First-principles data

Compound  Space group  Method  Frequency of the strongest Raman line above 50 cm⁻¹ [cm⁻¹]  Scattering efficiency of the strongest Raman line above 50 cm⁻¹ [10⁻⁹ per cm and steradian]  Scattering efficiency of all the Raman lines above 50 cm⁻¹, longitudinal ones aside [10⁻⁹ per cm and steradian]  Share of the strongest Raman line in the spectrum's area [%]  Highest vibration at Γ, without the longitudinal shift [cm⁻¹]
NdB3O6  Pbcn  r2SCAN  421  10.2  138.5  7  1605